Calculated properties

| Crystal | System | Functional | Remark | Infrared intensity (per cell, summed over both in-plane directions) [km/mol] |
|---|---|---|---|---|
| H-terminated Si(100)-(2×1) (one H per dimer atom) | band of the bend of SiH bonded to three Si (6 modes per cell) at the reacting site before the step Si-H* + CoCp2 → Si-C5H5* + CoH(C5H5), 1.2 nm² supercell | DFT (PBEsol) | not checked against measurements; rough, from few k-points | 1700 |